At the transition-state theory on rev-vdW-DF2//r2SCAN+rVV10 level, MoCl5 adsorbed on a full inhibitor layer of (dimethylamino)trimethylsilane (bound by SiMe3(NMe2) → SiC3H9* + C2H6N*; 1.1 per nm²), less one molecule per cell, on Ru(0001), with a quarter layer of O in hcp hollows (2×2) (1.76 nm² cell, gas at 10 Pa) (remark: not checked against measurements; with estimated vibrations) shows a log10(equilibrium coverage) of the molecularly adsorbed species at 400 °C, as a fraction of sites and with reactions neglected of 0.0. At the transition-state theory on rev-vdW-DF2//r2SCAN+rVV10 level, tris(methylcyclopentadienyl)yttrium adsorbed on a full inhibitor layer of butanethiol (bound by BuSH → C4H9S* + ½ H2; 5.6 per nm²) on bare TiN(100) (1.78 nm² cell, gas at 10 Pa) (remark: not checked against measurements; its electronic state is in doubt; the reference layer relaxed to a lower form; with estimated vibrations) shows a log10(equilibrium coverage) of the molecularly adsorbed species at 250 °C, as a fraction of sites and with reactions neglected of -10.6. At the transition-state theory on r2SCAN+rVV10 level, H2 adsorbed on a full inhibitor layer of pivalic acid (bound by tBuCOOH → C5H9O* + O* + ½ H2; 2.6 per nm²) on pristine Mo(110) (lateral cell area 1.54 nm², under 10 Pa of gas) (remark: this method missed its lab check on layers' densities and losses) shows a log10(equilibrium coverage) of the molecularly adsorbed species at 250 °C, as a fraction of sites and with reactions neglected of -8.1. According to transition-state theory on optB88-vdW//r2SCAN+rVV10, bis(ethylcyclopentadienyl)ruthenium adsorbed on a full inhibitor layer of thiophene (bound by thiophene → C4H3S* + ½ H2; 4.7 per nm²), less one molecule per cell, on pristine Cu(111) (lateral cell area 1.48 nm², under 10 Pa of gas) (remark: not checked against measurements; with estimated vibrations) has a log10(equilibrium coverage) of the molecularly adsorbed species at 250 °C, as a fraction of sites and with reactions neglected of -4.5.